First-principles data

With r2SCAN+U, we obtain for Y4NiMn3O12 (P-1, #2) an elastic constant C45 of 1.8 GPa, an elastic constant C46 of -1.1 GPa and an elastic constant C56 of -0.1 GPa.